{"formula": "InSb3Te6", "case": "ultrathin sheet", "xc": "WC", "remark": "doubtful", "valence band maximum below the vacuum level [eV]": 4.92}
{"formula": "Cd2SeTe", "sg": "R3m", "xc": "DFT-PBEsol", "ΔE relative to Cm [meV atom⁻¹]": 0.58}